Computed values

According to r²SCAN+D3(BJ)-ATM, an Y6In2N(1 1 1) slab (Fm-3m, cubic) (16.6 Å thick film) has a density of states N(E) averaged over approximately EF ± 0.2 eV of 0.923 states/eV per atom.

At the MACE-MPA-0 (machine-learned potential) level, a Si-on-Al substitution in Ta3Ru4Al (P4/mmm, tetragonal) (on 1 of 4 sublattice sites) shows a ΔE_sub of 0.5 eV.

At the GGA-PBEsol level, TiTa2Fe3 (P4/mmm, tetragonal) shows a lattice parameter a of 2.989 Å and a c lattice constant of 9.003 Å.

At the r²SCAN level, Fe13Sn2Ge (P4/mmm, tetragonal) shows a mass per unit volume of 8.352 g cm⁻³, a mean NN distance of 2.503 Å, a lattice parameter a of 5.862 Å, a c lattice constant of 5.994 Å, a mean Ge–neighbor distance (8 nearest neighbors) of 2.536 Å and a mean Sn–neighbor distance (8 nearest neighbors) of 2.628 Å.